We ran PBEsol+SOC on a neutral H interstitial in U2IrC2 (I4/mmm) (25-atom cell) (remark: doubtful) and found that its DOS near E_F (about ±0.4 eV) is 1.643 states/eV per atom, its net magnetic moment of the simulation cell (spin only) is 5.646 Bohr magnetons, its max. atomic spin moment m_s is 0.698 Bohr magnetons and its largest magnitude of the atomic orbital moment μ_L is 0.615 Bohr magnetons.
We ran DFT-PBEsol on N_O in AuBiOS (#67) (25% N) and found that its DOS near E_F (about ±0.4 eV) is 0.248 states/eV per atom.
When a neutral Ti-on-Sb antisite (next to 10 Ti) in Ti10PtSb5 (I422) (32-atom cell) is calculated with OFR2, the DOS near E_F (about ±0.4 eV) is 0.968 states/eV per atom.
When intermetallic Ir₇Al (#71) is calculated with DFT-HSE06, the DOS near E_F (about ±0.4 eV) is 0.586 states/eV per atom.
When Ba₂Ti₅O₉ (barium titanium oxide) (#123) is calculated with r2SCAN+D3(BJ)-ATM, the DOS near E_F (about ±0.4 eV) is 0.337 states/eV per atom.
When NbMo2Se2Te4 (P3m1) is calculated with rVV10, the DOS near E_F (about ±0.4 eV) is 0.539 states/eV per atom.
We ran DFT (LDA) on Se substituting for Te (next to 4 Ba and 2 La) in BaLaTe2 (P4/mmm) (1 in 16) and found that its DOS near E_F (about ±0.4 eV) is 0.621 states/eV per atom.
We ran DFT-HSE06 on B_C in HfRu₃C (hafnium ruthenium carbide) (#221) (1 in 8) and found that its DOS near E_F (about ±0.4 eV) is 0.210 states/eV per atom.
We ran rVV10 on neutral Va_Mo (site 3 of 3) in Mo₃VS₅Se₃ (#156) (36-atom cell) and found that its DOS near E_F (about ±0.4 eV) is 0.329 states/eV per atom, its spin polarization near E_F is -12.24 %, its net magnetic moment of the simulation cell (spin only) is 2.607 Bohr magnetons and its max. atomic spin moment m_s is 0.789 Bohr magnetons.
When Cl_O (site 1 of 4) in BaNb₇O₉ (barium niobium oxide) (#123) (1 in 18) is calculated with DFT-r2SCAN, the DOS near E_F (about ±0.4 eV) is 0.244 states/eV per atom.
When intermetallic Ta₈CrCo₁₅ (#166) is calculated with DFT-PBEsol, the DOS near E_F (about ±0.4 eV) is 1.367 states/eV per atom and the spin polarization near E_F is -2.20 %.
When neutral Vac_Pt (site 3 of 5) in Mg₃Pt₁₂Ge (magnesium platinum germanide) (#123) (32-atom cell) is calculated with DFT-r2SCAN, the DOS near E_F (about ±0.4 eV) is 0.641 states/eV per atom.